DFT results

According to DFT-PBEsol, triclinic Sc3Pt7Si4 (No. 2) has a N(E) within ~0.4 eV of E_F of 0.462 states/eV per atom. According to DFT-PBEsol, a V_Pd^0 center in tetragonal BaPd2Ag4 (No. 139) (28-atom supercell) has a N(E) within ~0.4 eV of E_F of 0.342 states/eV per atom. At the rVV10 level, a 2D sheet of VSnSe4 shows a N(E) within ~0.4 eV of E_F of 0.473 states/eV per atom, a spin polarisation in the vicinity of the Fermi level of 39.84 % and a largest single-site spin moment (m_max) of 1.156 μ_B. According to BEEF-vdW, a Pt_Mg^0 center (site 1 of 2) in tetragonal Mg4Pt5Al (No. 123) (40-atom supercell) has a N(E) within ~0.4 eV of E_F of 0.296 states/eV per atom. At the BEEF-vdW level, a Ti_Te^0 center in tetragonal titanium monotelluride (No. 129) (32-atom supercell) shows a N(E) within ~0.4 eV of E_F of 0.799 states/eV per atom. According to rVV10, a Se_S^0 center (next to 1 Mo and 2 Ta) in orthorhombic TaMoS2Se2 (No. 26) (24-atom supercell) has a N(E) within ~0.4 eV of E_F of 0.526 states/eV per atom. According to DFT-PBEsol, a B_i^0 center in hexagonal FePd3 (No. 194) (24-atom supercell) has a N(E) within ~0.4 eV of E_F of 0.808 states/eV per atom, a spin polarisation in the vicinity of the Fermi level of -53.03 %, a total spin moment m_s of the cell of 24.34 μ_B and a largest single-site spin moment (m_max) of 3.271 μ_B. At the HISS level, triclinic CoNi2B (No. 1) shows a N(E) within ~0.4 eV of E_F of 0.202 states/eV per atom, a spin polarisation in the vicinity of the Fermi level of 4.77 % and a largest single-site spin moment (m_max) of 2.235 μ_B. At the DFT-r2SCAN level, an As_Co center in fluorite-type cobalt disilicide (No. 225) (substituted fraction x = 1/8) shows a N(E) within ~0.4 eV of E_F of 0.208 states/eV per atom. According to HISS, trigonal Ta2NbB6 (No. 162) has a N(E) within ~0.4 eV of E_F of 0.264 states/eV per atom. At the MS2 level, 1T-niobium diselenide shows a N(E) within ~0.4 eV of E_F of 0.529 states/eV per atom. At the WC level, a Nb_Ti center in cubic TiIrCo4 (No. 216) (25% Nb substitution) shows a N(E) within ~0.4 eV of E_F of 1.309 states/eV per atom, a spin polarisation in the vicinity of the Fermi level of -48.75 %, a total spin moment m_s of the cell of 22.62 μ_B and a largest single-site spin moment (m_max) of 1.447 μ_B.